Calculated properties

La0.5Y0.5Al0.75In0.25O3/YScO3 on La0.5Bi0.5Al0.5Sc0.5O3(001) by a dielectric-dependent hybrid + spin-orbit coupling (remark: this method failed a lab check: barrier for electrons) -> CBO (YScO₃ relative to La₀.₅Y₀.₅Al₀.₇₅In₀.₂₅O₃) 0.229 eV